First-principles data

formula; space group; method; bulk modulus B0 [GPa]; experiment
AgF5Fe; C2/c; r2SCAN+U; 30; -
MnV4; I4/m; r2SCAN meta-GGA; 184; -
B14Se5; P21/m; r2SCAN+rVV10; 89; -
FeO4Pa; I41/amd; r2SCAN meta-GGA; 199; -
AgFe5O8; P4332; r2SCAN+U; 189; -
MgMn2Ti4; R-3m; r2SCAN meta-GGA; 78; -
CdF2; P42/mnm; r2SCAN meta-GGA; 68; CdF2 (fluorite, Fm-3m): bulk modulus = 100.53 GPa (295 K, isothermal, ultrasonic pulse)
Cm6NiSb2; P-62m; r2SCAN meta-GGA; 60; -
ScZrMn3Co; Amm2; r2SCAN meta-GGA; 95; -
Cd2FeO6Os; P21/c; r2SCAN+U; 198; -
Pa6GaSi; Fm-3m; r2SCAN meta-GGA; 110; -
Ti4MnGaAl2; Pmmm; r2SCAN meta-GGA; 110; -
MgBe4CN2; R-3m; r2SCAN meta-GGA; 198; -
Cs2Sb2Si; Ibam; r2SCAN meta-GGA; 15; -
Gd7Ni4Sb7; R3; r2SCAN meta-GGA; 79; -
C3FeHf4; P63/mmc; r2SCAN meta-GGA; 170; -
Ni9S4Te2; P321; r2SCAN meta-GGA; 119; -
K2Mo3Na2O12V; P4mm; r2SCAN meta-GGA; 187; -
N2Nb3; R-3c; r2SCAN meta-GGA; 287; -
Cr2CsO6Os; Cmcm; r2SCAN+U; 58; -
Heusler Co2SnTi; Fm-3m; r2SCAN meta-GGA; 172; -
O10Tc2V3; P42/mnm; r2SCAN+U; 257; -
wurtzite GaN; P63mc; r2SCAN+rVV10; 201; bulk modulus = 210 GPa (wurtzite, 300 K, adiabatic, from the measured elastic constants)
BMn3Rh; Pm-3m; r2SCAN meta-GGA; 112; -
AlCr2SnTi4; I-42d; r2SCAN meta-GGA; 107; -
Cl6Cu2Ni; C2/m; r2SCAN+U; 24; -
CuPtTa; Imm2; r2SCAN meta-GGA; 237; -
Ca2La6N9Ni3Y; C2/m; r2SCAN meta-GGA; 118; -
Be4C3Si; I-4m2; r2SCAN meta-GGA; 206; -
GeMg8O16Si3; Pm; r2SCAN meta-GGA; 129; -
4H-BaMnO2; -; r2SCAN+U; 70; -
C2CdNbTi2; P63/mmc; r2SCAN meta-GGA; 152; -